Simulation summary

MnWO3F2 (space group No. 63)
functional: r2SCAN+U and HSE06
frequency of the highest polar LO mode: 1026 1/cm

Rb3FeS3 (space group No. 14)
functional: r2SCAN+rVV10 and HSE06
frequency of the highest polar LO mode: 377 1/cm

HfS2 (space group No. 194)
functional: r2SCAN and r2SCAN+rVV10
remark: has imaginary modes
frequency of the highest polar LO mode: 329 1/cm

Ba3Se2S (space group No. 164)
functional: r2SCAN and r2SCAN+rVV10
frequency of the highest polar LO mode: 235 1/cm